* zinc blende Al0.75Sc0.25N with Zn on 4.17% of the cation sites and O on 4.17% of the anion sites, stress-free, one quasi-random Al34Sc12Zn2N46O2 cell: LDA (remark: not checked against measurements) lattice constant a 4.462 Å